First-principles data

At the hybrid DFT (HSE06) level, the Si diffusion step via Si(0)–Si(3+)–O at the Si(001)–SiO2 interface with roughness (entry 25, with Si–Si distance 2.37 Å and Si–O–Si angle 141°) shows a formation energy with respect to the atom in crystalline silicon of 3.50 eV, an energy difference for the hop (final minus initial) of 0.0427 eV and a diffusion barrier of 1.55 eV. At the PET-MAD (a learned potential) level, the elementary C diffusion step along Si(+1)–O–Si(+4) at crossing 8 (135° Si–O–Si angle) of the -0.1%-strained model A Si(110)–SiO2 boundary shows a formation energy with respect to the atom in crystalline silicon of 2.53 eV and a diffusion barrier of 2.11 eV. At the hybrid DFT (HSE06) level, P hopping along Si³⁺-O-Si⁴⁺ at a thick rough Si(001)/SiO2 interface, model E (across 7: Si-O-Si 129°) at +4.0% strain shows a formation energy with respect to the atom in crystalline silicon of 1.97 eV, an energy difference for the hop (final minus initial) of 0.325 eV and a diffusion barrier of 2.22 eV. According to HSE06 (VASP, on relaxed structures, arrangements: 3), Si hopping along C(for Si³⁺)-O-Si⁴⁺ at a Si(001)/SiO2 interface, model A (across 5: Si-O-Si 134°) at -3.0% strain has a formation energy with respect to the atom in crystalline silicon of 2.17 eV and an energy difference for the hop (final minus initial) of 1.43 eV.